Calculated properties

SevenNet-l3i5+D3(BJ) (machine-learned potential) gives the point defect Li$_{i}^{0}$ in TiHf$_2$NbO$_8$ [#65] (24-atom supercell, elemental reference states) (remark: doubtful) a formation energy of -0.66 eV. AM05 predicts that the point defect V$_{Cu}^{0}$ (site 2 of 5) in AuCu$_7$Sn$_8$ [#10] (32-atom supercell, elemental reference states) (remark: doubtful: it includes the strain energy of another functional's geometry) has a formation energy of 0.51 eV. BEEF-vdW predicts that the point defect W$_{Co}^{0}$ (next to 2 Co, 6 Rh, 2 Ti and 2 W) in TiWRh$_3$Co$_3$ [#115] (32-atom supercell, elemental reference states) (remark: doubtful: it includes the strain energy of another functional's geometry) has a formation energy of 1.29 eV. r2SCAN+rVV10 gives the point defect V$_{Ge}^{0}$ (next to 1 Ni, 3 Pt and 6 Ti) in Ti$_4$Pt$_3$NiGe$_4$ [#38] (24-atom supercell, elemental reference states) a formation energy of 4.34 eV.